Q: What does GGA-PBEsol give for HfTiCu (space group P4/nmm, tetragonal)?
A: The single-crystal elastic constant C33 is 180.2 GPa, the single-crystal elastic constant C44 is 76.87 GPa, the Hill-averaged Poisson ratio is 0.306, the longitudinal wave velocity of the polycrystalline aggregate is 4.659 km s⁻¹, the polycrystalline transverse sound velocity is 2.462 km s⁻¹ and the Debye temperature derived from elastic moduli is 322.4 K.

Task: estimate the r²SCAN result for SrCdS2O8 (space group P-3m1) (remark: without LO-TO splitting).
Answer: highest optical phonon frequency at Γ 1196 cm-1

Q: What does r²SCAN+SOC give for Ba<sub>4</sub>Cu<sub>3</sub>Au (space group P-6m2, hexagonal)?
A: The E<sub>f</sub> is -0.2 eV per atom.

Task: estimate the GGA-PBEsol result for MnZnP<sub>2</sub>O<sub>7</sub> (space group C2, monoclinic) (remark: doubtful).
Answer: hole effective mass (harmonic mean over directions) 1.734 mₑ

Task: estimate the GGA-PBEsol result for Sc2PbSb (space group R-3m).
Answer: atomic volume 25 Å3/atom

Q: What does PET-OMAD-S (machine-learned potential) give for Sc<sub>2</sub>TiGeO<sub>7</sub> (space group Cm, monoclinic)?
A: The Debye temperature derived from elastic moduli is 514.2 K.

Q: What does PBEsol+DMFT give for TiNb3 (space group P4/nmm)?
A: The max. long-lived d moment (PM state) is 0.285 Bohr magnetons, the maximum equal-time d-shell moment is 1.759 Bohr magnetons and the mass enhancement m*/m is 1.164.

Q: What does LDA give for ordered CdSe<sub>0.25</sub>Te<sub>0.75</sub> (space group Pm, monoclinic) (-0.5% isotropic strain within the (001) plane)?
A: The computed bandgap energy is 0.3 eV.

Q: What does r²SCAN+rVV10 give for HfCuNi (space group I4mm) (on the lattice of HfPdNi)?
A: The resistivity–mean free path product in the basal plane is 13.30 10⁻¹⁶ Ω m² and the ρλ figure of merit for c-axis transport is 17.96 10⁻¹⁶ Ω m².

Task: estimate the HSE06+D3(BJ) result for SiSe<sub>2</sub>F<sub>5</sub> (space group C2/m, monoclinic) (sheared by +1.5% between the [100] and [010] axes).
Answer: D(E) averaged from about 0.2 eV below to about 0.2 eV above E<sub>F</sub> 0.083 states/eV per atom, E<sub>strain</sub> 0.324 meV/atom and shear stress τ 0.457 GPa

Task: estimate the mBEEF result for YScGe<sub>2</sub>O<sub>7</sub> (space group C2, monoclinic) (remark: doubtful).
Answer: hole effective mass (harmonic mean over directions) 2.257 mₑ

Task: estimate the HSE06 result for La<sub>2</sub>AsS (space group P4/mmm, tetragonal).
Answer: E<sub>f</sub> -2.1 eV per atom

Q: What does GGA-PBEsol give for Na<sub>2</sub>MgTiSe<sub>4</sub> (space group I-4, tetragonal) (P = 1 GPa) (remark: doubtful: it relaxed to a cell whose proportions differ from the given one's by over 8%)?
A: The lowest optical phonon frequency at Γ (imaginary shown as negative) is 43.35 cm-1.

Task: estimate the LDA result for TiSnS<sub>4</sub> (space group P3m1, trigonal) (remark: doubtful: it includes the strain energy of another functional's geometry).
Answer: E<sub>f</sub> -0.9 eV per atom

Task: estimate the WC result for ErFe₂Si₂ (space group I4/mmm) (-1% biaxial strain in the (001) plane).
Answer: spin polarization ratio near the Fermi energy -68.77 % and max. atomic spin moment m<sub>s</sub> 2.565 Bohr magnetons

Q: What does G0W0+BSE give for thortveitite (Sc2Si2O7) (space group C2/m)?
A: The ground-state direct-exciton binding energy is 1.167 eV, the optical gap (lowest bright exciton) is 7.317 eV and the refractive index n at 589 nm with electron-hole interaction is 1.805.
Experiment gives Sc2Si2O7 (C2/m) a refractive index of 1.756 (thortveitite, single crystal, at 589 nm, least principal value).

Task: estimate the GGA-PBEsol result for LuNiCuZn (space group R3m, rhombohedral).
Answer: product of resistivity and electron mean free path, averaged over directions 9.212 10⁻¹⁶ Ω m², resistivity–mean free path product in the basal plane 7.547 10⁻¹⁶ Ω m², ρλ figure of merit for c-axis transport 16.48 10⁻¹⁶ Ω m², Hill-averaged Poisson ratio 0.314, longitudinal wave velocity of the polycrystalline aggregate 3.935 km s⁻¹ and polycrystalline transverse sound velocity 2.048 km s⁻¹

Task: estimate the GFN1-xTB (tight binding) result for Pb<sub>3</sub>ZnSe<sub>2</sub>Te<sub>2</sub> (space group R-3m, rhombohedral).
Answer: modulus of rigidity (Hill average) 13.15 GPa, isotropic Young's modulus in the Voigt–Reuss–Hill (VRH) scheme 37.24 GPa, single-crystal elastic constant C11 83.82 GPa, single-crystal elastic constant C12 66.36 GPa, single-crystal elastic constant C13 64.69 GPa and single-crystal elastic constant C33 108.5 GPa

Q: What does PET-OMAD-S (machine-learned potential) give for ordered Hg<sub>0.4</sub>Zn<sub>0.6</sub>S<sub>0.2</sub>Se<sub>0.8</sub> (space group R3m, rhombohedral) (+3.6% biaxial strain in (11-20), no Poisson relaxation)?
A: The lowest optical phonon frequency at Γ (imaginary shown as negative) is 22.51 cm-1.

Q: What does LDA give for PdAuIn<sub>2</sub> (space group P-3m1, trigonal)?
A: The lowest optical phonon frequency at Γ (imaginary shown as negative) is 102.5 cm-1.

Task: estimate the r²SCAN50 result for ordered Ga<sub>0.75</sub>Al<sub>0.25</sub>P<sub>0.5</sub>As<sub>0.5</sub> (space group P3m1, trigonal).
Answer: computed minimum vertical band gap 4.139 eV

Task: estimate the PET-OMAD-S (machine-learned potential) result for HgScAu<sub>2</sub>Si<sub>2</sub> (space group P-6m2, hexagonal) (+4.5% biaxial strain in (0001), no Poisson relaxation).
Answer: lowest optical phonon frequency at Γ (imaginary shown as negative) 33.20 cm-1

Task: estimate the GGA-PBEsol result for Ba<sub>2</sub>Cd<sub>2</sub>O<sub>2</sub>SeTe (space group P3m1, trigonal).
Answer: hole effective mass (harmonic mean over directions) 0.341 mₑ, modulus of rigidity (Hill average) 20.01 GPa, isotropic Young's modulus in the Voigt–Reuss–Hill (VRH) scheme 52.56 GPa, single-crystal elastic constant C11 84.21 GPa and single-crystal elastic constant C12 45.34 GPa

Q: What does LDA give for CuAgZnGeS<sub>4</sub> (space group I-4, tetragonal) (keeping the CuAgZnSnS<sub>4</sub> lattice) (remark: doubtful: the gap is so narrow that the bands may be crossed or inverted)?
A: The computed bandgap energy is 0.1 eV.